Calculated properties

| compound | space group | system | functional | remark | result |
|---|---|---|---|---|---|
| Ag₂V₃S₆Te | P6̄2m, hexagonal | +2.4% strain along [11̄00], no Poisson relaxation | PET-OMat-S (machine-learned potential) | - | energy relative to the unstrained cell 4.088 meV/atom; uniaxial stress, positive in tension 3.006 GPa |
| CoNi₃Si₄ | R3, rhombohedral | under biaxial strain of -1% in the (0001) plane | MACE-MPA-0 (machine-learned potential) | - | energy relative to the unstrained cell 2.218 meV/atom; mean in-plane stress, positive in tension -3.273 GPa |
| ordered BeZnS₀.₅Te₁.₅ | Cm, monoclinic | under biaxial strain of +3% in the (001) plane | DFT-PBEsol | - | energy relative to the unstrained cell 12.57 meV/atom; mean in-plane stress, positive in tension 2.925 GPa |
| ordered InP₀.₅As₀.₅ | P4̄m2, tetragonal | under biaxial strain of -2% in the (100) plane | DFT (LDA) | - | energy relative to the unstrained cell 8.345 meV/atom; mean in-plane stress, positive in tension -2.552 GPa |
| PbTiO3 | Amm2 | -0.75% biaxial strain in the (001) plane | DFT-PBE | - | energy relative to the unstrained cell 1.507 meV/atom; mean in-plane stress, positive in tension -2.224 GPa |
| NaCl-type silver(I) fluoride | - | under biaxial strain of +1.5% in the (001) plane | PET-MAD-S 1.6 (machine-learned potential) | - | energy relative to the unstrained cell 1.441 meV/atom; mean in-plane stress, positive in tension 0.915 GPa |
| InAl2P3 | Pmm2 | -2.4% biaxial strain in the (010) plane | DFT-PBE | - | energy relative to the unstrained cell 12.57 meV/atom; mean in-plane stress, positive in tension -3.750 GPa |
| ordered K₀.₅Na₀.₅TaO₃ | P4/mmm, tetragonal | under biaxial strain of -2.4% in the (110) plane | SevenNet-0 (machine-learned potential) | - | energy relative to the unstrained cell 17.41 meV/atom; mean in-plane stress, positive in tension -9.364 GPa |
| β-diniobium nitride | - | under biaxial strain of -2.4% in the (0001) plane | PET-OMat-S (machine-learned potential) | - | energy relative to the unstrained cell 14.98 meV/atom; mean in-plane stress, positive in tension -7.456 GPa |
| Fe2CoNi | Pmmm | +2% biaxial strain in the (001) plane | DFT (LDA) | doubtful | energy relative to the unstrained cell 12.45 meV/atom |
| ordered Mo₀.₅W₀.₅O₃ | P4mm, tetragonal | under biaxial strain of +2.25% in the (001) plane | PET-MAD-S 1.6 (machine-learned potential) | - | energy relative to the unstrained cell 16.22 meV/atom; mean in-plane stress, positive in tension 8.217 GPa |
| ordered BaZr₀.₅Ti₀.₅O₃ | P4/mmm, tetragonal | +3% strain along [110], no Poisson relaxation | PET-OMat-S+D3(BJ) (machine-learned potential) | - | energy relative to the unstrained cell 10.84 meV/atom; uniaxial stress, positive in tension 8.059 GPa |
| ordered W₀.₅Mo₀.₅Ge₀.₅Si₁.₅ | Amm2, orthorhombic | -2.25% strain along [010], no Poisson relaxation | DFT-PBE | - | energy relative to the unstrained cell 10.15 meV/atom; uniaxial stress, positive in tension -10.60 GPa |
| Ba₂TaSnO₆ | P4/mmm, tetragonal | under biaxial strain of +1.5% in the (001) plane | DFT-PBEsol | doubtful | energy relative to the unstrained cell 6.790 meV/atom |
| nickel gallate | R3m, rhombohedral | under uniaxial strain of +1.5% in the [0001] direction | PET-OMat-S (machine-learned potential) | - | energy relative to the unstrained cell 1.706 meV/atom; uniaxial stress, positive in tension 3.449 GPa |
| cubic zinc sulphide | - | (001)-plane biaxial strain: +2%, cell clamped out of plane | Stillinger-Weber (force field) | - | energy relative to the unstrained cell 7.483 meV/atom; mean in-plane stress, positive in tension 2.906 GPa |
| ordered Mg₀.₅Zn₀.₅O | Pmn2₁, orthorhombic | under biaxial strain of +1% in the (001) plane | rigid-ion Morse (force field) | - | energy relative to the unstrained cell 0.984 meV/atom; mean in-plane stress, positive in tension 1.257 GPa |
| rutile tin dioxide | P4₂/mnm, tetragonal | applied [100]–[001] shear of +3.6% | DFT-PBEsol | - | energy relative to the unstrained cell 4.397 meV/atom; shear stress 3.197 GPa |
| In2GaAlP4 | Cm | -1% biaxial strain in the (001) plane | DFT-r2SCAN | - | energy relative to the unstrained cell 1.990 meV/atom; mean in-plane stress, positive in tension -1.405 GPa |
| beta-tin nitride | - | (0001)-plane biaxial strain: -3%, cell clamped out of plane | PET-OMAD-S+D3(BJ) (machine-learned potential) | - | energy relative to the unstrained cell 24.00 meV/atom; mean in-plane stress, positive in tension -8.435 GPa |
| ordered ZnSn₀.₅Ge₀.₅O₃ | R3, rhombohedral | under biaxial strain of +1.5% in the (0001) plane | SevenNet-l3i5 (machine-learned potential) | - | energy relative to the unstrained cell 5.460 meV/atom; mean in-plane stress, positive in tension 5.294 GPa |
| SiO2 | Cc | -1.2% uniaxial strain along [010] | DFT-r2SCAN | - | energy relative to the unstrained cell 0.574 meV/atom; uniaxial stress, positive in tension -0.590 GPa |
| beta′-MgAg | - | under biaxial strain of -0.75% in the (111) plane | EAM (force field) | - | energy relative to the unstrained cell 1.126 meV/atom; mean in-plane stress, positive in tension -1.238 GPa |
| ordered Al₀.₇₅Ga₀.₂₅N | P3m1, trigonal | applied [11̄00]–[0001] shear of +3% | PET-MAD-S 1.6+D3(BJ) (machine-learned potential) | - | energy relative to the unstrained cell 3.347 meV/atom; shear stress 3.352 GPa |